r2SCAN+rVV10 run on HBr on OH/H-terminated Si(100)-(2×1), one of each per dimer, with the OH groups all on one side of the dimer row, coverage 0.85 per nm², intact (remark: at best metastable, as a reacted form is lower in r2SCAN+rVV10) finished: net QTAIM charge of the adsorbate = -0.06 e, ΔE_vac on adsorption = 0.47 eV
rev-vdW-DF2 run on SiCl2N(C(CH3)(NCH3))(CH3) adsorbed on Sc/Si-terminated ScSi(010) (axes c < a < b) (remark: this method missed its lab check) finished: E_f vs. CH4(g), NH3(g), SiH4(g), HCl(g) and H2(g) = -0.43 eV